Computed values

Compound	Space group	Theory	Remark	Result	measured
alpha-MnMoO$_4$	-	HSE06+D3	D3 may have made this false; in its own antiferromagnetic order	magnetization M 0.0 Bohr magnetons per atom	-
NaH	Fm-3m	revPBE	-	lattice parameter a 4.918 angstrom	a = 4.89 Å (rock salt)
KPb$_2$Cl$_5$	P2$_1$/c, #14	SCAN	it relaxed far from the starting structure	computed E$_g$ 4.0 eV	band gap 4.79 eV (monoclinic)
EuGa$_2$Se$_4$	Fddd, #70	DFT (r2SCAN)	-	cohesive energy E$_{coh}$ 3.78 eV per atom	-